First-principles data

Crystal; Symmetry; Case; Functional; Remark; Result
ZrTe₅; -; neutral point defect V(Te) (next to 1 Te and 2 Zr) in a sheet, 36-atom supercell; DFT (PBE); doubtful: the k-points may have missed a band edge, or a crossing of bands; electron affinity 4.50 eV
L10 NiFe; -; neutral point defect V(Fe), supercell size: 32 atoms, chemical potential limit: Fe-rich; SevenNet-l3i5 (machine-learned potential); -; formation energy 1.37 eV
monoclinic ordered Hf₀.₅Zr₀.₅SeTe; Pm; 2D form, thickness of 3 layers; PBE+D3(BJ); -; cleavage energy 0.49 J/m2
monoclinic ordered Ga₀.₅Al₀.₅As₀.₅P₀.₅; Cm; -; r2SCAN+D3(BJ); -; computed band gap 1.77 eV
cubic PdHf₂; Fm3̄m; neutral point defect V(Pd), 24-atom supercell; r2SCAN+D3(BJ); -; density of states within about 0.4 eV of the Fermi level 1.181 states/eV per atom
rhombohedral Ti₈C₅; R3̄m; point defect N(C) (site 3 of 3), sublattice concentration 1/10; DFT (PBEsol); -; density of states within about 0.4 eV of the Fermi level 0.467 states/eV per atom
PbSiN2; P3m1; sheet, 3 layers; DFT-LDA; doubtful; work function 6.21 eV
Bi₂InSbTe₆; -; point defect S(Te) (site 2 of 6) in a sheet, sublattice concentration 1/12; MACE-MPA-0 (machine-learned potential); -; substitution energy -0.06 eV